Relaxed structures from a DFT study of the aqueous cleavage of the Hf-O bond of Hf(OH)3-OZr(OH)3 (a cluster model of doped or mixed HfO2) by F⁻; 3 further explicit waters

They can include metastable forms and fragments. Learned potentials proposed many of the starting structures.

An intermediate (1 F, 12 H, 1 Hf, 10 O and 1 Zr atoms, charge -1, singlet), relaxed in B3LYP-D4 in a continuum of water:
25
pbc="F F F"
O -1.283 0.216 -1.419
Zr 0.887 1.015 -1.014
O 2.825 1.661 -0.98
O 0.133 2.817 -1.605
O 0.449 0.958 0.887
Hf -0.482 -0.213 2.284
O 0.498 -1.957 1.087
O -1.365 -1.748 3.383
O -2.106 -0.363 0.927
F 1.175 -0.424 3.455
O 0.917 0.7 -3.401
O -1.212 1.365 3.36
O 1.379 -1.021 -1.162
H -1.324 -0.566 -1.99
H 3.559 1.1 -0.695
H -0.361 3.047 -2.402
H -0.05 -2.746 0.96
H -2.166 -2.207 3.1
H -2.762 -1.066 1.023
H 1.045 1.494 -3.944
H 1.531 0.036 -3.755
H -1.683 1.223 4.193
H -1.683 -0.068 -0.516
H 0.838 -1.681 0.169
H 1.238 -1.573 -1.943

An intermediate (1 F, 12 H, 1 Hf, 10 O and 1 Zr atoms, charge -1, singlet), relaxed in B3LYP-D4 in a continuum of water:
25
pbc="F F F"
O -0.422 -1.968 0.863
Zr -1.924 -0.483 0.612
O -3.209 -1.976 0.064
O -3.127 1.02 -0.042
O -0.177 0.862 0.818
Hf 1.842 1.2 0.073
O 1.877 -1.07 0.323
O 0.936 0.939 -1.803
O -1.18 -0.496 -1.605
F 2.435 1.273 2.019
O 1.775 3.228 0.027
O 3.721 0.952 -0.668
O -2.411 -0.241 2.562
H 0.956 -1.502 0.529
H -2.984 -2.916 0.052
H -3.272 1.418 -0.91
H 2.277 -1.579 -0.398
H 1.486 0.758 -2.578
H -0.976 -1.386 -1.931
H 1.468 3.724 -0.743
H -0.576 -2.869 0.546
H 4.164 0.112 -0.842
H -0.41 1.553 1.457
H -1.936 -0.607 3.321
H -0.33 0.056 -1.746

The reactants' complex (1 F, 12 H, 1 Hf, 10 O and 1 Zr atoms, charge -1, singlet), relaxed in B3LYP-D4 in a continuum of water:
25
pbc="F F F"
O 1.962 -1.52 -0.884
Zr 0.976 0.305 -1.951
O 0.135 1.765 -3.079
O -0.529 -1.073 -2.289
O 0.746 1.023 -0.163
Hf -0.773 0.997 1.212
O -2.118 1.821 -0.072
O -2.118 0.413 2.656
O 0.742 -0.327 2.394
F 0.755 -2.508 1.115
O -0.16 2.631 2.245
O -1.3 -1.104 0.309
O 2.751 0.346 -2.936
H 2.316 -2.228 -1.442
H -0.668 2.244 -2.832
H -1.221 -0.842 -2.925
H -3.049 1.911 0.173
H -2.484 -0.471 2.79
H 0.48 -0.482 3.314
H -0.634 -1.772 0.629
H -0.589 2.929 3.058
H -1.17 -1.114 -0.679
H 0.832 -1.24 1.969
H 3.618 0.26 -2.514
H 1.501 -1.963 -0.101
